Calculated properties

celestine (strontium sulphate) (space group Pnma, No. 62) by PBE+D3 (remark: of the electrons alone, at long wavelengths) -> n 1.68, optical anisotropy Δn 0.0118; vs experiment: refractive index = 1.6237 (celestite, at 589 nm), size of the birefringence = 0.009 (celestite, single crystal, at 589 nm)
gadolinium ferrite perovskite by HSEsol (remark: of the electrons alone, at long wavelengths) -> n 2.28, optical anisotropy Δn 0.0408
YVO4 (space group I41/amd) by BLYP (remark: of the electrons alone, at long wavelengths) -> n 2.03, optical anisotropy Δn 0.209; vs experiment: refractive index = 2.1 (tetragonal, single crystal, average index), size of the birefringence = 0.2225 (single crystal, at 633 nm, 298 K)
monoclinic BaCuB2O5 (space group C2, No. 5) by PBE+D3 (remark: of the electrons alone, at long wavelengths) -> n 2.01, optical anisotropy Δn 0.537
hambergite (Be2(BO3)(OH)) by BLYP (remark: of the electrons alone, at long wavelengths) -> n 1.60, optical anisotropy Δn 0.0805; vs experiment: refractive index = 1.587 (hambergite, at 589 nm, mean of principal indices), size of the birefringence = 0.072 (hambergite, single crystal, at 589 nm, natural mineral)
tetragonal potassium azide (space group I4/mcm, No. 140), r²SCAN-relaxed geometry by r2SCAN with independent particles and G0W0's gap, at long wavelengths -> n 1.62, optical anisotropy Δn 0.323; vs experiment: size of the birefringence = 0.14 (at 589 nm, approximate value)
orthorhombic InBr (indium monobromide) (space group Cmcm, No. 63) by PBE+D3 (remark: of the electrons alone, at long wavelengths) -> n 2.80, optical anisotropy Δn 0.334
6H-perovskite Ba3ZnSb2O9 by HSE06+D3 (remark: of the electrons alone, at long wavelengths) -> n 1.94, optical anisotropy Δn 0.0287
double perovskite Sr2InNbO6 (space group P21/c, No. 14) by r2SCAN0 (remark: of the electrons alone, at long wavelengths) -> n 1.98, optical anisotropy Δn 0.00615
rock-salt rubidium chloride (space group Fm-3m, No. 225), cell and ions relaxed in r2SCAN+rVV10 by DFT-r2SCAN (remark: of the electrons alone, at long wavelengths) -> n 1.51, optical anisotropy Δn 0.000; vs experiment: refractive index = 1.4936 (cubic, at 589 nm)
trigonal FeBr2 (iron dibromide) (space group P-3m1, No. 164), r²SCAN-relaxed geometry by DFT-HSE06 (remark: on the structure from r²SCAN, of the electrons alone, at long wavelengths) -> n 1.93, optical anisotropy Δn 0.251
tetragonal barium tungsten oxide, cell and ions relaxed in r2SCAN+rVV10 by DFT-r2SCAN (remark: of the electrons alone, at long wavelengths) -> n 1.82, optical anisotropy Δn 0.00105; vs experiment: refractive index = 1.84 (tetragonal, at 1064 nm)
grossular (Ca3Al2Si3O12) by r2SCAN0 (remark: of the electrons alone, at long wavelengths) -> n 1.70, optical anisotropy Δn 0.000; vs experiment: refractive index = 1.74 (grossular, polycrystal, at 589 nm)
lime (CaO) by DFT-HSE06 (remark: of the electrons alone, at long wavelengths) -> n 1.83, optical anisotropy Δn 0.000; vs experiment: refractive index = 1.837 (cubic, 293 K)
orthorhombic Na2W2O7 (disodium ditungstate) (space group Cmce, No. 64) by HSEsol (remark: of the electrons alone, at long wavelengths) -> n 1.73, optical anisotropy Δn 0.166
orthorhombic BaFeF4 (space group Cmc21, No. 36) by PBE+D3 (remark: of the electrons alone, at long wavelengths) -> n 1.67, optical anisotropy Δn 0.0880